Calculated properties

According to r2SCAN meta-GGA, the (100) surface of monoclinic ThBa₂Li₂S₅ [No. 12] (12.0 Å thick) has an ionization potential of 4.96 eV.
According to DFT-LDA, the (010) surface of Bi3AsSe3 [P21/m] (10.5 Å film) has an ionization potential of 4.73 eV.
According to r2SCAN+D3(BJ)-ATM, neutral antisite zinc on the bromine sublattice in a sheet of ZnBr₂ (periodic cell with 36 atoms) (remark: doubtful) has an ionization potential of 5.30 eV.
According to r2SCAN meta-GGA, the (10-10) surface of Zn3Se2Te [P63mc] (10.6 Å film) has an ionization potential of 5.39 eV.
At the GGA-PBEsol level, a thin film exposing the (100) face of ordered Hg₀.₅Zn₀.₅S (~10 Å thick, indexed on the ordered crystal's axes) shows an ionization potential of 5.79 eV.
At the HSE06 hybrid DFT level, the (110) surface of K2NiF6 [Fm-3m] (11.4 Å film) shows an ionization potential of 10.11 eV.
At the optPBE-vdW level, the (100) surface of tetragonal Cd₃Mg₂Se₂Te₃ [No. 119] (6.7 Å thick) shows an ionization potential of 5.67 eV.
At the vdW-DF-C09 level, the (001) surface of InLiSi₂O₆ clinopyroxene (5.1 Å thick) shows an ionization potential of 6.01 eV.
According to HSE06 hybrid DFT, the (010) surface of Sn2BiSbSe5 [Cm] (8.8 Å film) has an ionization potential of 4.87 eV.
At the HSE06 hybrid DFT level, the (110) surface of ZnMoO4 [P2/c] (3.6 Å film) shows an ionization potential of 8.71 eV.
According to r2SCAN meta-GGA, the (100) surface of Fr2AsOF5 [I4mm] (9.5 Å film) (remark: doubtful: the cell isn't fully relaxed) has an ionization potential of 6.11 eV.
According to GGA-PBEsol, phosphorus on the selenium site in a sheet of PtHfS₃Se (16.7% P substitution) (remark: doubtful) has an ionization potential of 6.01 eV.
At the GGA-PBEsol level, the (110) surface of orthorhombic LiKO [No. 64] (12.8 Å thick) shows an ionization potential of 2.73 eV.
At the HSE06 hybrid DFT level, the (001) surface of orthorhombic ordered Sn₀.₂₅Ge₀.₇₅ [No. 63] (H-passivated thin film, t = 4.2 Å) shows an ionization potential of 5.23 eV.
At the r2SCAN+D3(BJ)-ATM level, the (100) surface of orthorhombic SrSeO₃ [No. 62] (12.5 Å thick) shows an ionization potential of 5.78 eV.
At the HSE06 hybrid DFT level, the (101̄0) surface of hexagonal Ba₃Na₃AsSb₂ [No. 189] (21.6 Å thick) shows an ionization potential of 3.06 eV.